First-principles data

- Al3GaPNAs2 [Amm2]: HISS mixing enthalpy with respect to Amm2 Al$_3$GaN$_2$As$_2$ and Amm2 Al$_3$GaP$_2$As$_2$ 98.99 meV per atom